DFT results

Compound & Symmetry & Case & Theory & Remark & Substitution energy [eV] \\
\hline
Ba$_2$NiTe$_4$O$_{10}$Cl$_2$ & P$\bar{1}$, No. 2 & nitrogen atom occupying an oxygen lattice site (site 5 of 5), substituted fraction x = 1/20 & BEEF-vdW & doubtful: it includes the strain energy of another functional's geometry & 4.37 \\
ZrTi$_3$V$_2$C$_6$ & C2/m, No. 12 & iron atom occupying a vanadium lattice site, substituted fraction x = 1/6 & r2SCAN & - & 3.05 \\